Simulation summary

| compound | case | theory | remark | result |
|---|---|---|---|---|
| heavily doped GaP (F-43m) with 3.12% substitution of Ga by Mg ([Mg] = 7.7×10²⁰ cm⁻³) | neutral dopants on a regular lattice, r2SCAN cell of the dopant-free crystal, SOC off | LAK on r2SCAN geometries | not checked against measurements | zone-folding-corrected Fermi velocity ratio vF(doped)/vF(undoped band) 0.94; retained spectral weight (unfolded band, Fermi surface) 92 %; projection of the band onto Mg atoms at the Fermi surface 0.7 %; projected weight of the undoped band on the atom to be replaced, at the Fermi surface 0.8 % |
| β-Ga2O3 (C2/m) with As on 1.67% of the Ga sites (6.3×10²⁰ cm⁻³) | periodic array of neutral dopants, site beside 6 O, at the undoped r2SCAN lattice, site symmetry m, no spin-orbit coupling | TASK on r2SCAN geometries | not checked against measurements; another form is close in energy, and other methods may prefer it | folding-corrected conduction band slope dE/dk relative to the undoped band's, at the energy one electron per dopant would fill up to 0.96; Bloch character of the unfolded conduction band at the filling level for one electron per dopant atom 94 %; fraction of conduction-band weight on arsenic at the level one electron per dopant would fill to 0.8 %; pre-doping CB weight on the replaced atom at EF for 1 e⁻ per dopant 0.9 % |
| Zn₂SnO₄ (P₄₁₂₂), with 6.25% of Zn replaced by Sb (1.5 × 10^21 cm^-3) | periodic supercell, dopant charge state q = 0, site next to 4 O, undoped r2SCAN cell parameters, site point group 2, SOC not included | HSE06 on r2SCAN geometries | not checked against measurements | zone-folding-corrected Fermi velocity ratio vF(doped)/vF(undoped band) 0.90; retained spectral weight (unfolded band, Fermi surface) 81 %; projection of the band onto Sb atoms at the Fermi surface 6.1 %; projected weight of the undoped band on the atom to be replaced, at the Fermi surface 1.9 % |
| Zn₂SnO₄ (P₄₁₂₂) doped with Zr on 3.12% of the Zn sites (7.7×10²⁰ cm⁻³) | periodic supercell, dopant charge state q = 0, site next to 6 O, undoped r2SCAN cell parameters, site point group 2, SOC not included | TASK on r2SCAN geometries | not checked against measurements; another form is close in energy, and other methods may prefer it | zone-folding-corrected Fermi velocity ratio vF(doped)/vF(undoped band) 0.98; retained spectral weight (unfolded band, Fermi surface) 97 %; projection of the band onto Zr atoms at the Fermi surface 0.8 %; projected weight of the undoped band on the atom to be replaced, at the Fermi surface 0.5 % |
| anatase TiO2 (I41/amd) with H on 1.56% of the O sites (9.1×10²⁰ cm⁻³) | periodic array of neutral dopants, at the undoped r2SCAN lattice, no spin-orbit coupling | TASK on r2SCAN geometries | not checked against measurements | zone-folding-corrected Fermi velocity ratio vF(doped)/vF(undoped band) 0.94; retained spectral weight (unfolded band, Fermi surface) 96 %; projection of the band onto H atoms at the Fermi surface 0.0 %; projected weight of the undoped band on the atom to be replaced, at the Fermi surface 0.0 % |
| bulk GaN (P63mc) in which scandium occupies 6.25% of the gallium positions (impurity density 2.7×10²¹ cm⁻³) | neutral dopants on a regular lattice, r2SCAN cell of the dopant-free crystal, SOC off | LAK on r2SCAN geometries | not checked against measurements | folding-corrected conduction band slope dE/dk relative to the undoped band's, at the energy one electron per dopant would fill up to 0.96; Bloch character of the unfolded conduction band at the filling level for one electron per dopant atom 88 %; fraction of conduction-band weight on scandium at the level one electron per dopant would fill to 5.1 %; pre-doping CB weight on the replaced atom at EF for 1 e⁻ per dopant 2.3 % |
| heavily doped AlAs (F-43m) with 3.12% substitution of As by Ge ([Ge] = 6.8×10²⁰ cm⁻³) | neutral dopants on a regular lattice, r2SCAN cell of the dopant-free crystal, SOC off | HSE06 on r2SCAN geometries | not checked against measurements; the mass is rough, as the band is strongly mixed | zone-folding-corrected Fermi velocity ratio vF(doped)/vF(undoped band) 1.02 |
| Zn2SnO4 (P4122) with Mo on 6.25% of the Zn sites (1.5×10²¹ cm⁻³) | periodic array of neutral dopants, site beside 6 O, at the undoped r2SCAN lattice, no spin-orbit coupling | TASK on r2SCAN geometries | not checked against measurements | zone-folding-corrected Fermi velocity ratio vF(doped)/vF(undoped band) 0.96; retained spectral weight (unfolded band, Fermi surface) 97 %; projection of the band onto Mo atoms at the Fermi surface 2.1 %; projected weight of the undoped band on the atom to be replaced, at the Fermi surface 0.9 % |